DFT results

Crystal & Symmetry & System & Functional & Remark & Result \\
\hline
A15 Nb$_3$Os & - & r2SCAN structure & r2SCAN + SOC + Boltzmann transport with a constant mean free path & the same calculation in r2SCAN missed its lab check & 295 K ordinary Hall coeff. (low field, − for electrons, + for holes) 0.604 ×10⁻¹⁰ m³/C \\
rhombohedral Zr$_3$O & R$\bar{3}$c & - & r2SCAN + Boltzmann transport with electron-phonon scattering & this method missed its lab check on Hall coefficients for a constant mean free path; so anisotropic that a polycrystal's value can lie far from the mean & initial slope dρ_H/dB of the ordinary Hall resistivity for B ∥ a at 295 K (negative if electron-like) -7.04 ×10⁻¹⁰ m³/C; low-field ordinary Hall coeff. (295 K, B ∥ c, n-type negative) 1.79 ×10⁻¹⁰ m³/C; ordinary Hall effect (OHE) coefficient averaged over orientations at 295 K (weak field, negative for electrons) -4.10 ×10⁻¹⁰ m³/C; μ$_{Hall}$ (295 K, e-ph scattering only, from direction-averaged quantities) 7.3 cm2/V·s \\
hexagonal YPtP & P$\bar{6}$m2 & r2SCAN structure & LAK + Boltzmann transport with a constant mean free path & the same calculation in r2SCAN missed its lab check; a component's sign depends on the scattering that is assumed & initial slope dρ_H/dB of the ordinary Hall resistivity for B ∥ a at 295 K (negative if electron-like) -1.31 ×10⁻¹⁰ m³/C; low-field ordinary Hall coeff. (295 K, B ∥ c, n-type negative) 12.5 ×10⁻¹⁰ m³/C; ordinary Hall effect (OHE) coefficient averaged over orientations at 295 K (weak field, negative for electrons) 3.28 ×10⁻¹⁰ m³/C \\
Nb5Cu4Si4 & I4/m & r2SCAN structure & r2SCAN + Boltzmann transport with a constant relaxation time & this method missed its lab check on Hall coefficients for a constant mean free path & initial slope dρ_H/dB of the ordinary Hall resistivity for B ∥ a at 295 K (negative if electron-like) 0.518 ×10⁻¹⁰ m³/C; low-field ordinary Hall coeff. (295 K, B ∥ c, n-type negative) -12.8 ×10⁻¹⁰ m³/C; ordinary Hall effect (OHE) coefficient averaged over orientations at 295 K (weak field, negative for electrons) -3.93 ×10⁻¹⁰ m³/C \\
orthorhombic IrCuAl$_2$ & Cmme & r2SCAN structure, axes a < c < b & LAK + Boltzmann transport with a constant relaxation time & the same calculation in r2SCAN missed its lab check on Hall coefficients for a constant mean free path; a component's sign depends on the scattering that is assumed; so anisotropic that a polycrystal's value can lie far from the mean & initial slope dρ_H/dB of the ordinary Hall resistivity for B ∥ a at 295 K (negative if electron-like) 77.7 ×10⁻¹⁰ m³/C; ordinary Hall coefficient for B ∥ b and ω$_{cτ}$ ≪ 1 at 295 K (R$_H$ < 0 for electrons) 33.1 ×10⁻¹⁰ m³/C; low-field ordinary Hall coeff. (295 K, B ∥ c, n-type negative) 31.1 ×10⁻¹⁰ m³/C; ordinary Hall effect (OHE) coefficient averaged over orientations at 295 K (weak field, negative for electrons) 47.3 ×10⁻¹⁰ m³/C \\
cubic Zr$_3$Cu$_2$Zn & Fd$\bar{3}$m & r2SCAN structure & PBEsol + Boltzmann transport with a constant mean free path & the same calculation in r2SCAN missed its lab check & 295 K ordinary Hall coeff. (low field, − for electrons, + for holes) -0.296 ×10⁻¹⁰ m³/C \\
Pt3Ge2 & Cmcm & r2SCAN structure, axes a < c < b & HSE06 + Boltzmann transport with a constant relaxation time & the same calculation in r2SCAN missed its lab check on Hall coefficients for a constant mean free path; a component's sign depends on the scattering that is assumed & initial slope dρ_H/dB of the ordinary Hall resistivity for B ∥ a at 295 K (negative if electron-like) -0.838 ×10⁻¹⁰ m³/C; ordinary Hall coefficient for B ∥ b and ω$_{cτ}$ ≪ 1 at 295 K (R$_H$ < 0 for electrons) -1.85 ×10⁻¹⁰ m³/C; low-field ordinary Hall coeff. (295 K, B ∥ c, n-type negative) -0.154 ×10⁻¹⁰ m³/C; ordinary Hall effect (OHE) coefficient averaged over orientations at 295 K (weak field, negative for electrons) -0.947 ×10⁻¹⁰ m³/C \\
rhombohedral BaNi$_{12}$B$_6$ & R$\bar{3}$m & r2SCAN structure & r2SCAN + SOC + Boltzmann transport with a constant relaxation time & the same calculation in r2SCAN missed its lab check on Hall coefficients for a constant mean free path; a component's sign depends on the scattering that is assumed & initial slope dρ_H/dB of the ordinary Hall resistivity for B ∥ a at 295 K (negative if electron-like) -1.38 ×10⁻¹⁰ m³/C; low-field ordinary Hall coeff. (295 K, B ∥ c, n-type negative) 0.029 ×10⁻¹⁰ m³/C; ordinary Hall effect (OHE) coefficient averaged over orientations at 295 K (weak field, negative for electrons) -0.910 ×10⁻¹⁰ m³/C \\
monoclinic SrPt$_2$As$_2$ & P2$_1$/c & r2SCAN structure, axes b < c < a & r2SCAN + Boltzmann transport with a constant relaxation time & this method missed its lab check on Hall coefficients for a constant mean free path; a component's sign depends on the scattering that is assumed; so anisotropic that a polycrystal's value can lie far from the mean & ordinary Hall effect (OHE) coefficient averaged over orientations at 295 K (weak field, negative for electrons) 4.85 ×10⁻¹⁰ m³/C \\
delta-titanium mononitride & - & r2SCAN structure & r2SCAN + Boltzmann transport with a constant relaxation time & this method missed its lab check on Hall coefficients for a constant mean free path & 295 K ordinary Hall coeff. (low field, − for electrons, + for holes) -0.942 ×10⁻¹⁰ m³/C \\
CsAuCl3 & Pm-3m & r2SCAN structure & PBEsol + Boltzmann transport with a constant relaxation time & the same calculation in r2SCAN missed its lab check on Hall coefficients for a constant mean free path; without dispersion, so weakly bound layers or chains may lie too far apart & 295 K ordinary Hall coeff. (low field, − for electrons, + for holes) 5.72 ×10⁻¹⁰ m³/C \\
orthorhombic IrPdB & Fdd2 & r2SCAN structure, axes c < a < b & r2SCAN + Boltzmann transport with a constant mean free path & this method missed its lab check; the bands' parts of the mean Hall coefficient nearly cancel, so unequal scattering could change even its sign & initial slope dρ_H/dB of the ordinary Hall resistivity for B ∥ a at 295 K (negative if electron-like) -4.86 ×10⁻¹⁰ m³/C; ordinary Hall coefficient for B ∥ b and ω$_{cτ}$ ≪ 1 at 295 K (R$_H$ < 0 for electrons) -0.982 ×10⁻¹⁰ m³/C; low-field ordinary Hall coeff. (295 K, B ∥ c, n-type negative) 1.17 ×10⁻¹⁰ m³/C; ordinary Hall effect (OHE) coefficient averaged over orientations at 295 K (weak field, negative for electrons) -1.56 ×10⁻¹⁰ m³/C \\